A neutral H vacancy (site 2 of 3) in LiH3NI (P21) (48-atom cell, from the pure elements) was studied in r²SCAN+rVV10, where its defect formation energy equals 2.53 eV.
Within PBEsol, a neutral Li<sub>i</sub> center in triclinic AlBr<sub>4</sub> (#2) (30-atom cell, chemical potentials of the pure elements) (remark: doubtful: it includes the strain energy of another functional's geometry) is found to have a defect formation energy of -1.67 eV.
Within r2SCAN, a neutral V<sub>Sr</sub> center (4-fold site) in orthorhombic Sr<sub>5</sub>Pd<sub>2</sub>Ag (#69) (32-atom cell, chemical potentials of the pure elements) is found to have a defect formation energy of 0.62 eV.
Within r²SCAN+rVV10+SOC, a neutral V<sub>Pt</sub> center in tetragonal Ta<sub>4</sub>Pt (#87) (Ta-rich environment, 25 atoms per supercell) is found to have a defect formation energy of 2.65 eV.